A surface N atom (bonded to 3 Si; 0.4 Å below the adsorbate-free surface's top heavy atom; one of 2 alike) beside reacted WF6 (split into F4W (on N and Si) and 2 × F (on Si)) on clean (0001) surface of β-Si3N4 (θ = 0.67 nm⁻²) was studied in r²SCAN+rVV10 (remark: the surface is metastable, as it has a lower form; other products may be lower), where its minimum N–Si bond length equals 1.71 angstrom and its maximum bond distance r_max(N–Si) equals 1.91 angstrom.